{"compound": "amorphous Si3N4 with 4.3 NH2 and 4.3 NH per nm²", "system": "band of the N-H stretch of weakly hydrogen-bonded NH bonded to two Si (one mode per cell) at the reacting site after the step N-H* + Hf(NMe2)4 → N-Hf(NMe2)3* + HNMe2, 1.2 nm² cell", "method": "GGA-PBEsol", "remark": "one small patch, and a learned potential made the glass; the product may have lower forms", "average length of the bonds undergoing the stretching vibration [Å]": 1.019}
{"compound": "otherwise H-covered Si(110)", "system": "band of the Si-H stretch of SiH bonded to Ge and two Si (one mode per cell) at the reacting site after the step Br* + H* → HBr(g) (at two bonded surface atoms (Ge-Br and Ge-H)), 1.3 nm² cell", "method": "rev-vdW-DF2", "remark": "the product may have lower forms", "average length of the bonds undergoing the stretching vibration [Å]": 1.511}
{"compound": "adsorbate-free Co(0001)", "system": "band of the Hf-Cl stretch of Cl bonded to Co and Hf (one mode per cell) at the reacting site after the step HfCl4 → HfCl3* + Cl*, 0.8 nm² cell", "method": "rev-vdW-DF2", "remark": "the product may have lower forms", "average length of the bonds undergoing the stretching vibration [Å]": 2.390}
{"compound": "pristine m-ZrO2(-111) surface", "system": "band of the C-H stretch of CH3 bonded to N (the higher in wavenumber of 2 such; one mode per cell) at the reacting site after the step SiMe3(NMe2) → SiMe3* + NMe2*, 1.3 nm² cell", "method": "r2SCAN+rVV10", "remark": "the product may have lower forms", "average length of the bonds undergoing the stretching vibration [Å]": 1.096, "Cartesian interatomic force constant along the bond [eV/Å²]": 28.8}
{"compound": "a-SiO2 with 4.1 surface OH sites per nm²", "system": "band of the symmetric C-H stretch of CH2 bonded to C and Si (one mode per cell) at the reacting site before the step O-H* + O-Si(nPr)Cl2* → (O)2Si(nPr)Cl* + HCl (earlier: Si(nPr)Cl3 binds at O-H and loses Cl as HCl), 1.5 nm² cell", "method": "r2SCAN+rVV10", "remark": "one small patch, and a learned potential made the glass", "average length of the bonds undergoing the stretching vibration [Å]": 1.099, "Cartesian interatomic force constant along the bond [eV/Å²]": 28.8}
{"compound": "Ge(100)-(2×1):H with one H bonded to each Ge of every dimer", "system": "band of the C-H stretch of CH2 bonded to C and N (the lower in wavenumber of 2 such; one mode per cell) at the reacting site after the step Ge-H* + Hf(NEtMe)4 → Ge-NEtMe* + HfH(NEtMe)3, 1.3 nm² cell", "method": "GGA-PBEsol", "remark": "the product may have lower forms", "average length of the bonds undergoing the stretching vibration [Å]": 1.118}
{"compound": "hydroxylated alpha-Al2O3 (0001) carrying 15.3 × 10¹⁴ bridging OH/cm²", "system": "band of the O-H stretch of hydrogen-bonded OH bonded to two Al and Hf (2 modes per cell) at the reacting site before the step O-H* + O-Hf(OH)3* → (O)2Hf(OH)2* + H2O (earlier: HfCl4 binds at O-H and loses Cl as HCl, then H2O replaces the grafted group's Cl with OH, releasing HCl (three times)), 1.4 nm² cell", "method": "r2SCAN+rVV10", "average length of the bonds undergoing the stretching vibration [Å]": 0.982, "Cartesian interatomic force constant along the bond [eV/Å²]": 40.2, "H-bond contact distance between H and O [Å]": 2.03}
{"compound": "GaAs(110) surface with each top-layer Ga capped by one OH and each top-layer As by one H", "system": "band of the symmetric C-H stretch of CH3 bonded to Si (3 modes per cell) at the reacting site after the step O-H* + SiMe3(NMe2) → O-SiMe3* + HNMe2, 1.4 nm² cell", "method": "GGA-PBEsol", "remark": "the product may have lower forms", "average length of the bonds undergoing the stretching vibration [Å]": 1.105}
{"compound": "bare GaN(10-10)", "system": "band of the antisymmetric Ga-N stretch of N bonded to three Ga and Mo (mixed with the Ga-N stretch of N bonded to three Ga and Mo; the 2nd highest in wavenumber of 3 such; one mode per cell) at the reacting site after the step MoO2Cl2 → MoO2Cl* + Cl*, 1.0 nm² cell", "method": "GGA-PBEsol", "remark": "the product may have lower forms", "average length of the bonds undergoing the stretching vibration [Å]": 2.022}
{"compound": "bare Ru(0001)", "system": "band of the Si-Cl stretch of Cl bonded to Si (mixed with the Ru-Si stretch of Si bonded to three Cl and Ru; one mode per cell) at the reacting site after the step SiCl4 → SiCl3* + Cl*, 1.0 nm² cell", "method": "rev-vdW-DF2", "remark": "the product may have lower forms", "average length of the bonds undergoing the stretching vibration [Å]": 2.072}
{"compound": "amorphous InGaZnO4 with 6.9 OH per nm²", "system": "band of the Ga-O stretch of OH bonded to Ga (mixed with the Al-C stretch of CH3 bonded to Al; the higher in wavenumber of 2 such; 2 modes per cell) at the reacting site after the step O-H* + O-AlMe2* → (O)2AlMe* + CH4 (earlier: AlMe3 monomer binds at O-H and loses Me as CH4), 1.2 nm² cell", "method": "rev-vdW-DF2", "remark": "one small patch, and a learned potential made the glass; the product may have lower forms", "average length of the bonds undergoing the stretching vibration [Å]": 1.796}
{"compound": "pristine m-WO3(001) surface", "system": "band of the W-O stretch of O bonded to Mo and W (mixed with the Mo-O stretch of O bonded to Mo and W; Mo-Cl stretch of Cl bonded to Mo; one mode per cell) at the reacting site after the step MoO2Cl2 → MoO2Cl* + Cl*, 1.1 nm² cell", "method": "r2SCAN+rVV10", "remark": "the product may have lower forms", "average length of the bonds undergoing the stretching vibration [Å]": 1.926, "Cartesian interatomic force constant along the bond [eV/Å²]": 9.3}
{"compound": "adsorbate-free W(110)", "system": "band of the C-C stretch of CH3 bonded to C (mixed with the rock of CH3 bonded to C; skeletal bend at S bonded to C and three W; one mode per cell) at the reacting site after the step EtSH → SEt* + H* (EtSH dissociates at a bond to H), 1.1 nm² cell", "method": "rev-vdW-DF2", "remark": "the product may have lower forms", "average length of the bonds undergoing the stretching vibration [Å]": 1.515}
{"compound": "a-HfO2 with 6.7 surface OH sites per nm²", "system": "band of the antisymmetric Hf-O stretch of O bonded to two Hf (mixed with the antisymmetric Hf-O stretch of OH bonded to two Hf; one mode per cell) at the reacting site after the step O-H* + O-HfCl3* → (O)2HfCl2* + HCl (earlier: HfCl4 binds at O-H and loses Cl as HCl), 1.2 nm² cell", "method": "rev-vdW-DF2", "remark": "one small patch, and a learned potential made the glass; the product may have lower forms", "average length of the bonds undergoing the stretching vibration [Å]": 1.958}
{"compound": "adsorbate-free Cu(111)", "system": "band of the antisymmetric N-C stretch of CH3 bonded to N (mixed with the rock of CH3 bonded to N; the higher in wavenumber of 2 such; one mode per cell) at the reacting site after the step SiMe3(NMe2) → SiMe3* + NMe2*, 0.9 nm² cell", "method": "r2SCAN+rVV10", "remark": "the product may have lower forms", "average length of the bonds undergoing the stretching vibration [Å]": 1.465, "Cartesian interatomic force constant along the bond [eV/Å²]": 18.3, "participation of the named motion in the band [%]": 53}
{"compound": "adsorbate-free Ir(111)", "system": "band of the antisymmetric Si-C stretch of CH3 bonded to Si (mixed with the rock of CH3 bonded to Si; 2 modes per cell) at the reacting site before the step SiMe3* → SiMe2* + Me* (earlier: SiMe3(NMe2) dissociates at its bond to NMe2), 1.0 nm² cell", "method": "GGA-PBEsol", "average length of the bonds undergoing the stretching vibration [Å]": 1.890}
{"compound": "uncovered AlN(10-10)", "system": "band of the antisymmetric Al-N stretch of N bonded to three Al and Hf (the 2nd highest in wavenumber of 3 such; one mode per cell) at the reacting site after the step Hf(NMe2)4 → Hf(NMe2)3* + NMe2*, 0.9 nm² cell", "method": "r2SCAN+rVV10", "remark": "the product may have lower forms", "average length of the bonds undergoing the stretching vibration [Å]": 1.890, "Cartesian interatomic force constant along the bond [eV/Å²]": 8.5}